First-principles data

1. baddeleyite-type HfO$_{2}$: AM05 calculated band gap 3.9 eV [experiment: band gap = 5.7 eV (monoclinic)]